Computed values

SiCHCH₂ adsorbed on the Al/Cu-terminated (101) surface of θ-CuAl₂ was studied in rev-vdW-DF2, where its intra-adsorbate C–Si bond length equals 1.90 Å.